Calculated properties

At the GGA-PBEsol level, Sc$_{4}$PdAg$_{3}$ in P4/mmm shows a C33 of 118.9 GPa, a C44 of 45.10 GPa, a Poisson's ratio from the Hill-averaged bulk and shear moduli of 0.357, a longitudinal sound speed in the polycrystalline material of 4.572 km/s, a transverse sound velocity v$_{t}$ of the polycrystalline aggregate of 2.154 km/s and a Debye temperature Θ$_{D}$ from the average sound velocity of 271.1 K.
At the GGA-PBEsol level, ZrWGeSi$_{3}$ in P4mm shows a C33 of 335.5 GPa, a C44 of 174.6 GPa, a direction-averaged Drude plasma frequency of 4.566 eV, a bare in-plane plasma frequency ω$_{p}$,ab of 5.092 eV, a Drude plasma energy ħω_p along the c axis of 3.269 eV and a ρ$_{0λ}$ averaged over transport directions of 16.37 10⁻¹⁶ Ω m².